| formula | symmetry | system | method | remark | EA [eV] |
|---|---|---|---|---|---|
| KClF$_6$ | R-3 | (11-20) facet, film 7.5 angstroms in thickness | TASK | - | 4.7 |
| CaLaAgTe3 | P21/m | (010) surface, 4.3 Å film | DFT-HSE06 | - | 3.5 |
| Rb2SiF6 | Fm-3m | (110) surface, 8.9 Å film | DFT-r2SCAN | - | 0.9 |
| Ca2NBr | R-3m | (11-20) surface, 3.7 Å film | DFT-PBEsol | - | 1.8 |
| Zn2SiF8 | C2/m | (001) surface, 8.5 Å film | DFT-PBEsol | - | 3.9 |
| GaAl$_4$P$_2$As$_3$ | R3m | (11-20) facet, film 4.0 angstroms in thickness | DFT (LDA) | - | 4.0 |
| YScCr$_2$O$_8$ | I-4m2 | (100) facet, film 6.9 angstroms in thickness | DFT-HSE06 | - | 4.7 |
| Si$_2$CSn | Fmm2 | (100) facet, film 9.2 angstroms in thickness | vdW-DF2 | - | 4.4 |
| Al$_3$As$_2$Sb | P6$_3$mc | (10-10) facet, film 7.1 angstroms in thickness | r2SCAN+rVV10 | - | 3.8 |
| Y$_3$CuO$_6$ | P-1 | (110) facet, film 5.8 angstroms in thickness | DFT-PBEsol | - | 4.8 |
| LiCaAs | Pnma | (001) facet, film 7.8 angstroms in thickness | DFT-PBEsol | - | 1.9 |
| InAl4N5 | I-4 | (100) surface, 7.1 Å film | r2SCAN+SOC | - | 5.1 |
| CaAg$_2$GeS$_4$ | I222 | (100) facet, film 13.5 angstroms in thickness | BEEF-vdW | - | 4.8 |
| BaSrTe$_2$ | R-3m | (11-20) facet, film 9.6 angstroms in thickness | r2SCAN+D3(BJ) | - | 2.3 |
| Cs$_2$SeF$_4$Cl$_2$ | I4/m | (101) facet, film 17.4 angstroms in thickness | DFT-PBEsol | - | 2.9 |
| clinopyroxene NaFeGe$_2$O$_6$ | - | (110) facet, film 13.1 angstroms in thickness | DFT (LDA) | not the ground state | 5.9 |
| HfSi2C3 | Imm2 | (100) surface, 6.4 Å film | DFT-PBEsol | - | 3.5 |
| rocksalt PbPo | - | (110) facet, film 9.3 angstroms in thickness | DFT-r2SCAN | - | 3.9 |
| NaSnF$_2$Cl | P2$_1$/m | (110) facet, film 10.0 angstroms in thickness | DFT-HSE06 | - | 1.8 |
| VMoF$_6$ | R-3 | (10-10) facet, film 7.4 angstroms in thickness | r2SCAN+rVV10 | - | 6.2 |
| GaAl$_2$N$_3$ | - | (010)-oriented film, roughly 14 Å in thickness, a {110} face of the cubic parent, outermost aluminum substituted with scandium | HSEsol | - | 1.7 |
| VAlO3 | P21/m | (100) surface, 14.7 Å film | PBEsol+U | not the ground state | 4.0 |
| In$_4$GaP$_4$As | Imm2 | (010) facet, film 8.2 angstroms in thickness | DFT-HSE06 | - | 3.8 |
| Fr$_2$Se | - | (110)-oriented film, ~15 Å thick, outermost Fr replaced by K | HSE12 | - | 2.0 |
| Ba$_4$CaTe$_5$ | R-3m | (11-20) facet, film 4.8 angstroms in thickness | HISS | - | 1.8 |
| EuHfS$_3$ | Pnma | (001) facet, film 12.9 angstroms in thickness | DFT-HSE06 | - | 4.0 |
| Ca$_4$MgTe$_5$ | R-3m | (11-20) facet, film 6.6 angstroms in thickness | DFT (LDA) | - | 3.5 |
| tetragonal lithium aluminum diselenide (LiAlSe2) | #122 | (110) slab, 4.1 Å film | DFT (LDA) | - | 3.4 |
| AlTe | C2/m | atomically thin sheet, thickness 1 layer | DFT (LDA) | - | 3.4 |
| InAlSe$_2$ | C2/c | (100) facet, film 12.0 angstroms in thickness | DFT (LDA) | - | 5.3 |
| tetragonal InGaAl2P4(100) slab | #121 | 5.6 Å film | DFT-r2SCAN | - | 4.1 |
| Hg$_2$Zn$_2$S$_3$Te | P3m1 | (11-20) facet, film 4.0 angstroms in thickness | DFT-HSE06 | - | 3.3 |